First-principles data

Formula, Symmetry, System, Theory, Remark, Result
amorphous In-Ga-Zn oxide (In:Ga:Zn = 1:1:2), -, "O atom (bonded to 2 In and 2 Zn; 3.44 Å from the defect) at interstitial H (charge +1; as a hydroxyl; nearest metals Zn at 2.4 Å, Zn at 2.6 Å, Zn at 2.9 Å, In at 2.9 Å and In at 3.4 Å)", r²SCAN, such values missed their lab check; a learned potential made the glass, ¹⁷O quadrupolar coupling constant C_Q 1.98 MHz; asymmetry ηQ of the quadrupole coupling tensor 0.76
"(3-aminopropyl)triethoxysilane adsorbed on Si(100)-(2×1), with one Cl on each dimer atom", -, "adsorbed without dissociation, 0.42/nm²", r2SCAN+rVV10, -, "shortest N(adsorbate)-Si(surface) bond length 1.96 Å; shortest H-bond distance r(H···Cl), adsorbate N-H donor 2.48 Å; largest change in C-N bond length on adsorption 0.041 Å; largest change in N-H bond length on adsorption 0.017 Å; largest change in C-O bond length on adsorption 0.014 Å"
an isolated pair of neutral Xe and Hf atoms, -, "lowest electronic state found, classical scattering by the repulsive part of the potential, by centre-of-mass energy", scalar-relativistic LDA, not checked against measurements, cross section for momentum transfer at an energy of 100 eV 5.93 Å²; cross section for momentum transfer at an energy of 300 eV 3.72 Å²; cross section for momentum transfer at an energy of 1000 eV 2.10 Å²; cross section for momentum transfer at an energy of 3000 eV 1.18 Å²
non-defect Zn-O bond near the interface of a-InGaZn4O7 covered by a-Al2O3, -, "0.1 Å into the amorphous InGaZn4O7 from interface 2, total charge 0, reaction: Zn-O + H2O → Zn-OH + H-O", r2SCAN + transition-state theory with a kT/h prefactor, "one path at one site in one model; the bonds that change differ from those named; an end point may not be fully relaxed; more than one step, with one saddle converged; the path dips below its end; not checked against measurements", "log10 of the reverse-reaction rate per second with zero-point vibrational energy correction, 125 °C 2.8; log10 of the reverse-reaction rate per second with zero-point vibrational energy correction, 400 °C 7.2"
O vacancy with 2 N replacing 2 neighboring O near the a-SiO2/a-InGaZnO4 interface (model 2), -, "within non-crystalline InGaZnO4, 0.5 Å from interface no. 2", HSE, one site in one model; one charge is only metastable; the defect moves or rebonds away from this site; includes a wider rearrangement of the stack; this method missed its lab check, "E(0/-1) − EV, with EV of amorphous InGaZnO4 5.10 eV"
MgAl2O4 spinel, Fd-3m, "Ba on Mg's site, in the growth that favours it most, with chemical potentials relative to the elements of -5.34 eV for Ba and -4.85 eV for Mg", r2SCAN with HSE06 band edges + a polaron self-interaction correction, not converged with the cell's size; not checked against measurements, formation energy at the VBM for charge state +1 3.04 eV
the gas-phase reaction Al2Cl6 → 2 AlCl3, -, -, RPBE//PBE0-D3(BJ), not checked against measurements, ΔH_diss at 298 K 82.5 kJ mol⁻¹
gas-phase protonolysis TS for Al(CH3)3 + HI → Al(CH3)2I + CH4, -, singlet pathway, ωB97X-D3(BJ), -, imaginary frequency magnitude 493 cm-1; total Hirshfeld charge of the reactant 1 fragment -0.07 e
gaseous Hf(NH3), -, name: amminehafnium, r2SCAN-D4//ωB97X-D3(BJ), "the singlet is spin-contaminated, so the true gap is probably about twice this", E(singlet) − E(triplet) 0.22 eV
ZnO, P63mc, "wurtzite structure, in tension along [2-1-10], other stresses relaxed", r²SCAN, -, ρv² of the slowest elastic wave at 17.5% elongation 5.9 GPa
the reaction Al(CH3)3F* → Al(CH3)3* + F* on Al/Ir-terminated IrAl(110), -, -, RPBE//rev-vdW-DF2, this method puts whole depositions too far uphill; a bond is so stretched that an adsorbate may be little more than its pieces, reaction energy for separately adsorbed reactants and products 0.48 eV
"a-InGaZnO4 (low density, 5.53 g/cc)", -, "In atom (bonded to 5 O at 2.05 to 2.22 Å) (the higher in coupling of 2 such), pristine, quenched model 1", LAK on r2SCAN geometries, "such values missed their lab check, which had only other elements; a learned potential made the glass", C_Q (e²qQ/h) of ¹¹⁵In 160 MHz
"atomic H adsorbed on bare cubic TaN(100), distorted", -, coverage 0.65 per nm², RPBE, "distant slab atoms move, so it may depend on the cell's size; the thin slab distorts; the surface is metastable, as it has a lower form", shortest H(adsorbate)-Ta(surface) bond length 1.80 Å
amorphous phase of In-Ga-Zn-O with 3:1:2 cation stoichiometry, -, "O atom (bonded to 2 In and 2 Zn; to 3 In and 1 Zn without the defect; 2.64 Å from the defect) at an O vacancy holding one H (charge +1; as H on metal; the missing O was bonded to 3 In and 1 Zn; nearest metals Zn at 1.7 Å, In at 2.2 Å, In at 2.5 Å, In at 2.6 Å and In at 3.4 Å)", r²SCAN, "not checked against measurements; a learned potential made the glass; includes a lasting rearrangement of the glass; without the cell's charged background, about 0.2 eV higher per unit of positive charge; with the core hole its sign may differ", "ΔEB(O 1s, initial state) with respect to the pristine-film O average -0.40 eV; initial-state O 1s core-level binding energy shift relative to the same atom in the defect-free structure 0.16 eV"
the reaction C2H2* → 2 CH* on Ir(111) precovered with 7.8 CH per nm², -, 1.03 nm² cell, rev-vdW-DF2, "this method missed its lab check on clean surfaces' barriers; the barrier may be too high, as the path starts above the reactants' lowest state; any barrier to entering the layer is left out", "Ea,app (from the gas-phase reactant) -1.09 eV"
α-GeTe, R3m, interstitial Cl, HSE06 + a hydrogenic model with r2SCAN's band mass, "a lower state may be missing; the guest may have taken a host atom's site; spin-orbit coupling matters here, and is left out; this method missed its lab check", E(0/1-) - E_VBM 0.00 eV; E_CBM - E(0/1-) 0.73 eV
zinc-blende Ge0.5Si0.5, "F-43m, No. 216", "Sn_Ge center, chemical potentials referenced to the elemental phases", rev-vdW-DF2 with HSE06 band edges, not checked against measurements, defect formation energy with EF halfway between the VBM and CBM 0.61 eV; most stable charge state with the Fermi level at midgap 0.00 e
gas-phase abstraction Ru(EtCp)(dmpd) + H → Ru(cyclo[C(CHCH3)CHCHCHCH])(dmpd) + H2, -, "dmpd: 2,4-dimethylpentadienyl", ωB97M-V//ωB97X-D3(BJ), this method missed its lab check on activation energies, activation enthalpy at 298 K relative to the separated reactants on the doublet surface 23.4 kJ mol⁻¹
amorphous SiO2 surface bearing 4.1 OH groups per nm², -, "reaction MoF6 → MoF5* + F* at a full inhibitor layer of trimethoxy(propyl)silane (bound by Si(nPr)(OMe)3 + H* → SiC5H13O2* + CH4O; 2.8 per nm²), less one molecule per cell,, 1.45 nm² supercell", r2SCAN+rVV10, "not checked against measurements; a product has no bond to the surface, and might desorb; one patch of a glass that a learned potential made; the slab has a lower form", adsorbed-product state energy with respect to the isolated reactants -1.24 eV
C in place of one Ni atom 1.7 Å below the Ni/Si-terminated NiSi(111) surface, -, "axes b < a < c, C relaxes off the site", RPBE on rescaled rev-vdW-DF2 geometries, the same calculation in rev-vdW-DF2 missed its lab check on pure metals, "substitutional incorporation energy of C from CH4 gas, with 2 H2 released and the displaced Ni placed in ferromagnetic solid Ni 3.83 eV; solute segregation energy (zero at the corresponding site 4.0 Å deep, negative where this site is more stable) -0.54 eV"
one Ti atom replacing one Si atom 0.5 Å under the Si-terminated (112) face of WSi2 in its tetragonal form, -, Ti moves off-site on relaxation, BEEF-vdW on rescaled rev-vdW-DF2 geometries, the same calculation in rev-vdW-DF2 missed its lab check on pure metals, "ΔE_sub (Ti from Ti(s), Si to Si(s)) 0.02 eV; solute segregation energy (zero at the corresponding site 4.4 Å deep, negative where this site is more stable) -0.61 eV"
gaseous Ta(NMe2)5, -, name: pentakis(dimethylamido)tantalum (PDMAT), ωB97M-V//ωB97X-D3(BJ), not checked against measurements, vertical ionization potential 7.14 eV; adiabatic ionization energy 6.26 eV
amorphous In2O3, -, "O atom (bonded to 3 In; 3.34 Å from the defect) at an O vacancy (charge +2; the missing O was bonded to 3 In; nearest metals In at 2.1 Å, In at 2.5 Å, In at 3.3 Å, In at 3.4 Å and In at 3.5 Å)", LAK on r2SCAN geometries, such values missed their lab check; a learned potential made the glass; includes a lasting rearrangement of the glass, ¹⁷O quadrupolar coupling constant C_Q 3.71 MHz
amorphous TiO2 surface bearing 4.1 OH groups per nm², -, "MoO2Cl2 adsorbed on a full inhibitor layer of 3-hexyne (bound by hexyne + H* → C6H11*; 2.7 per nm²), less one molecule per cell,, 1.46 nm² supercell", transition-state theory on rev-vdW-DF2//r2SCAN+rVV10, not checked against measurements; one patch of a glass that a learned potential made; with estimated vibrations, "Arrhenius activation energy for molecular desorption (400 °C) 0.72 eV; lg(k_des/s⁻¹), molecular desorption, T = 250 °C 10.6; lg(k_des/s⁻¹), molecular desorption, T = 400 °C 12.1; lg(k_des/s⁻¹), molecular desorption, T = 550 °C 13.1"
AuAl2, "Fm-3m, No. 225", "V_Au–Cl complex, Cl neighboring 8 Al, incl. Au vacancy formation, μ_Cl from HCl with H2 as product, μ_Au from pure Au", r²SCAN, "not checked against measurements; it has a very soft mode at the vacancy, so its vibrations are rough", E_sol (with ZPE) 3.37 eV
SiC, P63mc, "4H polytype, in shear on (0001) along [2-1-10], other stresses relaxed", r²SCAN, -, normal strain εn across the shear plane at γ = 1.4% 0.0 %; normal strain εn across the shear plane at γ = 3.5% 0.0 %; normal strain εn across the shear plane at γ = 7% 0.1 %; normal strain εn across the shear plane at γ = 10.5% 0.2 %; normal strain εn across the shear plane at γ = 14% 0.3 %; normal strain εn across the shear plane at γ = 17.5% 0.5 %
rock-salt MgO with 2 Be for Mg in 16 formula units, -, "one quasi-random cell, (111) film at -2% biaxial strain, space group P1, pseudocubic axes a ≤ b ≤ c", GGA-PBEsol, not checked against measurements; includes local shifts around the defects, average polar shift of Mg in the a direction 0.024 Å; average polar shift of Mg in the b direction 0.024 Å; average Mg polar off-centering along c 0.008 Å; polarization estimated from nominal ionic charges 17.1 μC cm⁻²
gas-phase dissociative ionization e⁻ + SeMe2 → SeMe⁺ + CH3 + 2 e⁻, -, -, B2GP-PLYP-D3(BJ)//ωB97X-D3(BJ), not checked against measurements, 0 K thermochemical threshold energy 11.36 eV
O vacancy holding two H in amorphous Ga-Zn oxide (Ga:Zn = 1:1), -, -, HISS, a learned potential made the glass; not checked against measurements, "standard deviation over sites of the Fermi level at which charge states +2 and 0 have equal formation energy 0.31 eV; site-to-site variation (standard deviation) of the +2/0 level, after any energetically favourable hop at each charge 0.22 eV"
single Mo adatom on Au-substituted Ta(110) (Au in 1/4 of the top layer), -, -, r2SCAN+rVV10, the added element's arrangement is assumed, nearest Ta neighbor distance in the transition-state geometry of the most favorable hop 2.39 Å; vertical distance above the clean surface's outermost atom at the saddle of the minimum-barrier hop 1.88 Å; Bader charge in the transition state (TS) of the easiest hop -0.02 e; Hirshfeld spin moment (absolute value) of the diffusing adatom at the top of the lowest hopping barrier 2.20 μB
gaseous triethylphosphine (PEt3), -, "C atom (bonded to 2 H, C and P; one of 3 alike), isolated molecule", PBEsol ΔSCF on r2SCAN+rVV10 geometries, -, "C 1s ionization potential (IP, relative to vacuum, aligned to one experimental line) 290.21 eV; carbon 1s core-electron binding energy shift (ΔCEBE) from C bonded to 4 H in gaseous CH4 -0.63 eV"
Co_5 cluster on 1L-WSe2, -, not reacted with the substrate, r2SCAN+rVV10, this method missed its lab check; rests on an intact structure that is metastable against reacting with the surface, energy of the heaped or upright form less the flat-lying form -0.40 eV